Simulation summary

| Formula | Symmetry | System | Functional | Remark | Result |
|---|---|---|---|---|---|
| ZnO | P63mc, hexagonal | 90° 1/3⟨1-100⟩ partial dislocation on the basal plane, Burgers vector 1/3⟨1-100⟩, line along ⟨11-20⟩, glide plane (0001), lowest core structure found, dipole array with cores 15 Å apart | r²SCAN | not checked against measurements; the cell has little or no gap, so it may not be converged | θ_min at the O core 94 deg; θ_max at the O core 131 deg |
| ZnTe | F-43m, cubic | vacancy Frank partial, Burgers vector 1/3⟨111⟩, line along ⟨110⟩, fault plane (111), lowest core structure found, dipole array with cores 20 Å apart | r²SCAN | not checked against measurements | θ_min at the Zn core 56 deg; θ_max at the Zn core 148 deg; lowest Voronoi volume change per atom with respect to the bulk, Zn core -14.0 %; max. ΔV/V_bulk of the atomic Voronoi cells at the Zn core 25.0 % |
| BAs | F-43m, cubic | 30° partial dislocation of Shockley type, Burgers vector 1/6⟨112⟩, line along ⟨110⟩, glide plane (111), core structure: glide set, with its core atoms paired along the line, dipole array with cores 16 Å apart | r²SCAN | not checked against measurements | θ_min at the As core 93 deg; θ_max at the As core 125 deg; lowest Voronoi volume change per atom with respect to the bulk, As core -4.6 %; max. ΔV/V_bulk of the atomic Voronoi cells at the As core 12.8 % |
| InAs | F-43m, cubic | 90° partial dislocation of Shockley type, Burgers vector 1/6⟨112⟩, line along ⟨110⟩, glide plane (111), core structure: glide set, with the single-period reconstruction, dipole array with cores 21 Å apart | r²SCAN | not checked against measurements | θ_min at the In core 95 deg; θ_max at the In core 137 deg; lowest Voronoi volume change per atom with respect to the bulk, In core -4.6 %; max. ΔV/V_bulk of the atomic Voronoi cells at the In core 6.7 % |
| CdTe | F-43m, cubic | Frank partial at the edge of an interstitial-type faulted loop, Burgers vector 1/3⟨111⟩, line along ⟨110⟩, fault plane (111), lowest core structure found, dipole array with cores 24 Å apart | r²SCAN | not checked against measurements | θ_min at the Te core 78 deg; θ_max at the Te core 152 deg; lowest Voronoi volume change per atom with respect to the bulk, Te core -8.3 %; max. ΔV/V_bulk of the atomic Voronoi cells at the Te core 20.8 % |
| AlAs | F-43m, cubic | 90° partial dislocation of Shockley type, Burgers vector 1/6⟨112⟩, line along ⟨110⟩, glide plane (111), core structure: glide set, with the single-period reconstruction, dipole array with cores 20 Å apart | r²SCAN | not checked against measurements; the cell has little or no gap, so it may not be converged | θ_min at the Al core 95 deg; θ_max at the Al core 135 deg |
| GaSb | F-43m | Frank partial of vacancy type, Burgers vector 1/3⟨111⟩, line along ⟨110⟩, fault plane (111), lowest core structure found, dipole array with cores 18 Å apart | r²SCAN | not checked against measurements | θ_min at the Ga core 89 deg; θ_max at the Ga core 145 deg; lowest Voronoi volume change per atom with respect to the bulk, Ga core -6.9 %; max. ΔV/V_bulk of the atomic Voronoi cells at the Ga core 18.4 % |
| Ge | Fd-3m | 90° Shockley partial, Burgers vector 1/6⟨112⟩, line along ⟨110⟩, glide plane (111), core structure: glide set, with the double-period reconstruction, dipole array with cores 20 Å apart | r²SCAN | not checked against measurements | lower end of the bond-angle range in the core region 94 deg; max. bond angle in the core region 134 deg; minimum relative change in atomic Voronoi volume at the dislocation core, relative to bulk -5.8 %; max. ΔV/V_bulk of the atomic Voronoi cells at the core 7.2 % |
| BP | F-43m | perfect screw dislocation, Burgers vector 1/2⟨110⟩, line along ⟨110⟩, core structure: glide set, reconstructed with a double period, dipole array with cores 16 Å apart | r²SCAN | not checked against measurements | lower end of the bond-angle range in the core region 90 deg; max. bond angle in the core region 127 deg; minimum relative change in atomic Voronoi volume at the dislocation core, relative to bulk -4.2 %; max. ΔV/V_bulk of the atomic Voronoi cells at the core 14.0 % |
| SiC | P63mc, hexagonal | 30° 1/3⟨1-100⟩ partial dislocation on the basal plane, 4H polytype, Burgers vector 1/3⟨1-100⟩, line along ⟨11-20⟩, glide plane (0001), core structure: glide set, with its core atoms paired along the line, dipole array with cores 17 Å apart | r²SCAN | not checked against measurements | θ_min at the Si core 91 deg; θ_max at the Si core 124 deg; lowest Voronoi volume change per atom with respect to the bulk, Si core -4.7 %; max. ΔV/V_bulk of the atomic Voronoi cells at the Si core 11.6 % |
| AlP | F-43m | Frank partial of vacancy type, Burgers vector 1/3⟨111⟩, line along ⟨110⟩, fault plane (111), lowest core structure found, dipole array with cores 19 Å apart | r²SCAN | not checked against measurements | θ_min at the P core 80 deg; θ_max at the P core 164 deg; lowest Voronoi volume change per atom with respect to the bulk, P core -13.7 %; max. ΔV/V_bulk of the atomic Voronoi cells at the P core 11.3 % |
| GaN | P63mc, hexagonal | 90° 1/3⟨1-100⟩ partial dislocation on the basal plane, Burgers vector 1/3⟨1-100⟩, line along ⟨11-20⟩, glide plane (0001), lowest core structure found, dipole array with cores 15 Å apart | r²SCAN | not checked against measurements | θ_min at the Ga core 65 deg; θ_max at the Ga core 144 deg; lowest Voronoi volume change per atom with respect to the bulk, Ga core -3.7 %; max. ΔV/V_bulk of the atomic Voronoi cells at the Ga core 20.4 % |
| ZnSe | F-43m | 90° Shockley partial, Burgers vector 1/6⟨112⟩, line along ⟨110⟩, glide plane (111), core structure: glide set, unreconstructed, dipole array with cores 19 Å apart | r²SCAN | not checked against measurements | θ_min at the Se core 98 deg; θ_max at the Se core 120 deg; lowest Voronoi volume change per atom with respect to the bulk, Se core -3.2 %; max. ΔV/V_bulk of the atomic Voronoi cells at the Se core 7.2 % |
| ZnS | F-43m, cubic | perfect dislocation with an angle of 60° between Burgers vector and line direction, Burgers vector 1/2⟨110⟩, line along ⟨110⟩, glide plane (111), lowest core structure found, dipole array with cores 18 Å apart | r²SCAN | not checked against measurements | θ_min at the Zn core 58 deg; θ_max at the Zn core 149 deg; lowest Voronoi volume change per atom with respect to the bulk, Zn core -6.3 %; max. ΔV/V_bulk of the atomic Voronoi cells at the Zn core 17.4 % |
| C | Fd-3m, cubic | perfect dislocation with an angle of 60° between Burgers vector and line direction, Burgers vector 1/2⟨110⟩, line along ⟨110⟩, glide plane (111), core structure: glide set, with a 5/7 ring and its core atoms paired along the line, dipole array with cores 12 Å apart | r²SCAN | not checked against measurements | lower end of the bond-angle range in the core region 93 deg; max. bond angle in the core region 139 deg; minimum relative change in atomic Voronoi volume at the dislocation core, relative to bulk -11.4 %; max. ΔV/V_bulk of the atomic Voronoi cells at the core 23.7 % |
| AlN | P63mc, hexagonal | non-dissociated basal ⟨a⟩ screw dislocation, Burgers vector 1/3⟨11-20⟩, line along ⟨11-20⟩, core structure: glide set, reconstructed with a double period, dipole array with cores 15 Å apart | r²SCAN | not checked against measurements | lower end of the bond-angle range in the core region 86 deg; max. bond angle in the core region 132 deg; minimum relative change in atomic Voronoi volume at the dislocation core, relative to bulk -8.9 %; max. ΔV/V_bulk of the atomic Voronoi cells at the core 20.6 % |